TASK on r²SCAN geometries predicts that InAs (F-43m) with Cd on 1.56% of the In sites (2.8×10²⁰ cm⁻³) (periodic array of neutral dopants, at the undoped r2SCAN+rVV10 lattice, no spin-orbit coupling) (remark: not checked against measurements) has a free holes per dopant of 1.
r²SCAN + SOC + Boltzmann transport with a constant relaxation time gives BaAl$_2$Si$_2$ (Cmcm) (at the r2SCAN equilibrium geometry, lattice constants ordered a < c < b) (remark: the same calculation in r2SCAN missed its lab check on Hall coefficients for a constant mean free path) an initial slope dρ_H/dB of the ordinary Hall resistivity for B ∥ a at 295 K (negative if electron-like) of 10.2 ×10⁻¹⁰ m³/C, an ordinary low-field Hall coefficient R$_H$ for B ∥ b at 295 K (negative for electrons) of -23.5 ×10⁻¹⁰ m³/C, a normal Hall coefficient at 295 K in a weak magnetic field parallel to c (negative for n-type conduction) of -0.785 ×10⁻¹⁰ m³/C and an ordinary Hall effect (OHE) coefficient averaged over orientations at 295 K (weak field, negative for electrons) of -4.67 ×10⁻¹⁰ m³/C.
harmonic transition-state theory on rev-vdW-DF2 predicts that HCHO(ads) → HCO(ads) + H(ads) on Si-terminated C54-phase TiSi$_2$(111) (remark: this method missed its lab check on barriers) has a log10 k$_f$(200 °C) in s⁻¹ of 4.4, a log10 k$_f$(300 °C) in s⁻¹ of 5.9, a log10 k$_f$(400 °C) in s⁻¹ of 7.0, a log10 of the site-normalized backward rate constant in s⁻¹ at unit coverages, 300 °C of 7.2 and a log10 of the reaction probability per incident gas molecule at 300 °C of 0.0.
harmonic transition-state theory on r²SCAN+rVV10//rev-vdW-DF2 predicts that the reaction AlH(hfac)* → AlH* + hfac* on Al-terminated θ-CuAl2(001) (hfac: hexafluoroacetylacetonate) (remark: the same calculation in rev-vdW-DF2 missed its lab check on barriers; the barrier may be too low, as DFT didn't follow the whole path; DFT didn't follow the whole path) has a log10 k$_f$(200 °C) in s⁻¹ of -1.3, a log10 k$_f$(300 °C) in s⁻¹ of 1.3 and a log10 k$_f$(400 °C) in s⁻¹ of 3.2.
r²SCAN+rVV10//rev-vdW-DF2 predicts that HCl* → Cl* + H* on O-precovered Ir(111) (5.8 O/nm²) (A = 1.03 nm²) (remark: not checked against measurements; an adsorbed state may be short-lived) has a ΔE of reaction with adsorbates at infinite separation of -0.75 eV.
r²SCAN+rVV10 predicts that a freestanding (111)-oriented brookite (Pbca) TiO$_2$ film 3 cation layers thick (indexed with a = 9.2 Å, b = 5.4 Å, c = 5.1 Å, no adsorbates) (remark: not checked against measurements) has a surface stress f along the 7.47 Å cell axis (f > 0 for tension) of 0.71 N/m, a tension-positive surface stress at right angles to the cell's 7.47 Å side of -0.62 N/m and an absolute value of the shear surface stress τ$_{xy}$ with x parallel to the 7.47 Å lattice vector of 0.19 N/m.
DD-RSH-CAM gives an Ir substitutional on Hf in polar orthorhombic HfO$_2$ (Pca2$_1$) an emission FWHM at 300 K for electron capture in charge state 0 of 0.65 eV.
r²SCAN+rVV10 predicts that wurtzite AlN alloyed with Zn at 8.33% of the metal sites and O at 8.33% of the non-metal sites (0 GPa, one Al$_{44}$Zn$_4$N$_{44}$O$_4$ quasirandom supercell, spatially uniform +P to −P switching through P6_3/mmc) (remark: not checked against measurements) has a transition-state energy for polarization switching, relative to the initial polar state of 225.7 meV per formula unit and an energy of the switched state relative to the initial state, with the dopant sites unchanged of 8.5 meV per formula unit.
r²SCAN-D4//ωB97X-D3(BJ) predicts that the gas-phase dissociative electron attachment e⁻ + IrCl(PF3) → IrCl⁻ + PF3 (remark: not checked against measurements; a ground state's spin is unsure) has a thermochemical threshold at 0 K of 0.67 eV.
rev-vdW-DF2 predicts that SiH$_4$* on Si-terminated Mo$_3$Si(110) has a shortest interfacial Si–Mo bond, adsorbate Si to surface Mo of 2.65 Å, a minimum Si-Si bond length between adsorbate and surface of 2.76 Å, a shortest interfacial H–Mo bond, adsorbate H to surface Mo of 1.83 Å and a max. Si-H bond length (adsorbate) of 1.70 Å.
rev-vdW-DF2 predicts that the dissociation of adsorbed COH into adsorbed CO and H on Mo/N-terminated β-Mo$_2$N(001) (remark: not checked against measurements) has a ΔE of reaction with adsorbates at infinite separation of -0.72 eV.
LAK predicts that LaIn$_3$ (Pm$\bar{3}$m) (r2SCAN-relaxed structure) has a specific Sharvin conductance, (001) plane of 0.602 ×10¹⁵ S/m², a specific Sharvin conductance, (110) plane of 0.606 ×10¹⁵ S/m² and a specific Sharvin conductance, (111) plane of 0.592 ×10¹⁵ S/m².
r²SCAN+rVV10 gives the reaction Si-H + HF → Si-F + H2 of one molecule with one Si-H bond in silicon-rich hydrogenated amorphous silicon nitride (SiN:H) with 13% H (modelled as Si52N56H16) (at one 1.48 Å bond picked as typical, with the attacked Si bonded to 1 H, 2 N and 1 Si, and the leaving H to 1 Si, at the transition state) (remark: the glass is a bond-switching model) an imaginary-mode wavenumber with the rest of the host held rigid of 664 1/cm, a Si(attacked)–H(leaving) distance of 1.64 Å, a distance from the molecule-derived F to the attacked Si site of 2.11 Å, a F–H distance (F from the molecule, H the transferred atom) of 1.20 Å and a r(H···H) between the transferring and leaving atoms of 0.95 Å.
ωB97M-V/C-PCM//B3LYP-D4 gives acid hydrolysis of the Sc–N bond in the ScN cluster model Sc(OH)$_2$(H$_2$O)-NHSc(OH)$_2$(H$_2$O) by aqueous H$_3$O⁺ (reactants plus 3 explicit H2O, etchant conc. 1 M, hydrolysis route) (remark: this method missed its lab check; the metal has fewer neighbors than in many solids, so may react far more easily than its film; the metal may hold too few waters; ωB97M-V's barriers on metals are below measured ones; forms with a further bridge, which can be much lower, were left out) a Gibbs free energy barrier at 25 °C (largest rise from the reactants or any preceding minimum) of 68.2 kJ/mol and a log10 of the Eyring rate constant per bond (s⁻¹) at 25 °C and 1 M etchant of 0.9.
r²SCAN gives a Bi substitutional on Zn in wurtzite ZnO (P6$_3$mc) (charge state +3) (remark: such values missed their lab check) a mean initial-state O 1s binding energy shift of 4 atoms at 2.1 Å from the defect centre, relative to the pristine crystal of 2.42 eV and an initial-state shift in O 1s core-electron binding energy (ΔCEBE) from its perfect-crystal value, for a single atom 2.3 Å from the defect center of 2.02 eV.
r²SCAN+rVV10 predicts that the reaction Si-C + H2 → Si-H + H-C of one molecule with one Si-C bond in hydrogenated a-SiCN containing 39 atom % H (Si$_{36}$N$_{22}$C$_{28}$H$_{54}$ supercell) (reaction at Si having 1 Si–N and 3 Si–C bonds, cleaving a representative 1.89 Å bond to C that is 4-fold coordinated by Si at 89°, 104° and 132° to the cleaved bond) (remark: this method missed its lab check on reaction energies; the glass is a bond-switching model) has a ΔG$_{rxn}$ (25 °C, each gas at 1 bar) of 2.38 eV, a ΔG$_{rxn}$ (400 °C, each gas at 1 bar) of 2.89 eV and a ΔG$_{rxn}$ (900 °C, each gas at 1 bar) of 3.58 eV.
optB88-vdW//rev-vdW-DF2 predicts that Pd15P2 (R-3) (remark: not checked against measurements; counts from a falsely ferromagnetic state of an element) has a formation energy from the elements (from solid Pd and black phosphorus) of -0.2 eV/atom.
rev-vdW-DF2//r²SCAN+rVV10 predicts that the reaction Al(CH3)2* → AlCH3* + CH3* (decomposition of an adsorbed fragment; the group's CH3 moves to a surface Si atom that is three or more bonds from its site, and its Al atom bonds to a surface Si atom that is two bonds from its site) at the two atoms of one dimer (Si-Al(CH3)2 and Si-CH3) on otherwise uncovered silicon (001) surface with 2×1 periodicity (surface supercell of 2.36 nm²) (remark: r2SCAN+rVV10 missed its lab check on barriers; a state with two lone dangling bonds may have a lower, spin-polarized form; the surface rearranged as it relaxed) has an E$_{act}$, measured from the start of the reaction coordinate of 0.38 eV, an energy barrier of the reverse step of 1.12 eV and an overall energy barrier (largest rise from any state to a later one) of 0.38 eV.
PBEsol on rescaled r²SCAN geometries predicts that a free-standing 0.61 nm diameter [110] nanowire of Al3Ti (I4/mmm) (D022 structure, 10 atoms per repeat, as Al7Ti3) (remark: this method missed its lab check on elements' work functions) has a workfunction ϕ of 3.94 eV.
harmonic transition-state theory on RPBE//rev-vdW-DF2 gives the elementary step CCCC* → CCC* + C* on the Al-terminated (110) surface of γ-phase TiAl (remark: the surface itself rearranges) a log10 k$_f$(200 °C) in s⁻¹ of 2.9, a log10 k$_f$(300 °C) in s⁻¹ of 4.7, a log10 k$_f$(400 °C) in s⁻¹ of 6.0 and a log10 of the site-normalized backward rate constant in s⁻¹ at unit coverages, 300 °C of -0.9.
r²SCAN+rVV10 gives wurtzite-structure GaN containing 12.5 at.% calcium and 12.5 at.% hafnium relative to total cations (no applied stress, one SQS realization with cell contents Ga$_{36}$Ca$_6$Hf$_6$N$_{48}$, uniformly poled (one domain)) a clamped-ion piezoelectric coefficient e33 of -0.79 C/m², a piezoelectric tensor component e33, internal-displacement contribution of 2.16 C/m² and a clamped-ion elastic stiffness C33 of 380 GPa.
ωB97M-V//ωB97X-D3(BJ) gives gaseous PdOBr⁺ (triplet, cation of: bromooxopalladium) (remark: the singlet is spin-contaminated, so the true gap may differ much; a ground state's spin is unsure; spin-contaminated) a singlet–triplet splitting ΔE$_{ST}$ (singlet minus triplet, no ZPE) of 0.33 eV.
r²SCAN+rVV10 on rescaled rev-vdW-DF2 geometries predicts that H in place of one Al atom in the top plane of the Al/Ni-terminated NiAl(110) surface (H sits at the side of the vacancy, whose formation is included) (remark: the same calculation in rev-vdW-DF2 missed its lab check on pure metals) has a substitution energy (H taken from gaseous ½ H2, Al returned to solid Al) of 2.04 eV and an impurity segregation energy, E(this site) − E(same site type 4.2 Å deep) of -0.76 eV.
DD-RSH-CAM predicts that interstitial N in low quartz (SiO$_2$) has a nearest-neighbour N–O distance, charge state +3 of 1.04 Å, a nearest-neighbour N–O distance, charge state +2 of 1.10 Å, a nearest-neighbour N–O distance, charge state +1 of 1.16 Å, a nearest-neighbour N–O distance, charge state 0 of 1.29 Å, a nearest-neighbour N–O distance, charge state -1 of 1.41 Å and a nearest-neighbour N–Si distance, charge state -3 of 1.65 Å.
r²SCAN on HSE06 geometries predicts that a vacancy–H defect pair (V$_{\mathrm{N}}$–H$_{\mathrm{i}}$) in sinoite (Si$_2$N$_2$O) (charge -1, spin 1/2, about C1 symmetry, nucleus: N with 3 Si at 1.71 to 1.81 Å, 1.81 Å from the atom with the most spin) (remark: this charge is never the stable one; in a test radical the isotropic part was over 25% off the all-electron value) has a ¹⁴N isotropic hyperfine coupling constant of 39.8 MHz and a nitrogen-14 anisotropic hyperfine parameter (A∥ − a)/2 of 2.26 MHz.
ωB97M-V/SMD//B3LYP-D4 predicts that the third transition state in the aqueous cleavage of the Si-O bond of SiF2-O in the ring SiF2O(SiH2O)2 (a cluster model of strained SiO2) by H3PO4 (3 further explicit waters, etchant at 1 mol/L, associative path; at this point: Si-O breaks) has a Wiberg bond index of the Si–O bond to the leaving group of 0.29, a charge of the central Si in Knizia's intrinsic atomic orbital scheme of 2.01 e and a q$_{IAO}$(leaving O) of -0.87 e.
r²SCAN-D4//ωB97X-D3(BJ) predicts that gaseous c-C4F6 (name: hexafluorocyclobutene) has an IP_ad of 10.71 eV.
r²SCAN+rVV10//rev-vdW-DF2 gives SiF$_4$* → SiF$_3$* + F* on Mo(321) already carrying 16.2 × 10¹⁴ Si adatoms/cm² (A = 1.11 nm²) (remark: not checked against measurements; the surface itself rearranges) a ΔE of reaction with adsorbates at infinite separation of -0.14 eV.
r²SCAN-D4//ωB97X-D3(BJ) predicts that the gas-phase dissociative electron attachment e⁻ + PtI3 → PtI2 + I⁻ (remark: not checked against measurements) has a thermochemical threshold at 0 K of -1.58 eV.
scalar-relativistic CCSD(T) gives a two-atom system of uncharged Mg and Cd in free space (lowest electronic state found, relative to the separated-atom limit) (remark: not checked against measurements) an interaction energy at a separation of 0.2 Å of 10397.2 eV, an interaction energy at a separation of 0.25 Å of 6386.8 eV, an interaction energy at a separation of 0.3 Å of 4211.2 eV, an interaction energy at a separation of 0.35 Å of 2940.5 eV, an interaction energy at a separation of 0.4 Å of 2102.9 eV and an interaction energy at a separation of 0.45 Å of 1514.5 eV.
PBEsol ΔSCF on HSE06 geometries gives an O atom (bonded to 2 Al at 1.71 to 1.76 Å with an angle of 128°; 3.6 Å from the defect's centre; 3.6 Å into the amorphous Al2O3 from the interface) at an O vacancy (charge -2; 4.4 Å into the amorphous Al2O3 from the interface) in a stack of amorphous Al2O3 on amorphous SiO2 (remark: atoms' shifts narrowly missed their lab check; one small model of the interface; includes a wider rearrangement of the stack) a ΔBE(O 1s) vs. the interior mean of defect-free amorphous Al$_2$O$_3$ of -2.28 eV, an O 1s ΔBE (initial-state part, ref. mean BE inside a-Al$_2$O$_3$ without the defect) of -2.03 eV and a total minus initial-state O 1s BE shift, both measured from the mean line inside the amorphous Al$_2$O$_3$ with the defect absent of -0.25 eV.
r²SCAN-D4//ωB97X-D3(BJ) predicts that the gas-phase dissociative electron attachment e⁻ + CuCp(CO) → CuCp⁻ + CO (remark: not checked against measurements; a structure keeps a stray imaginary mode) has a thermochemical threshold at 0 K of 1.55 eV.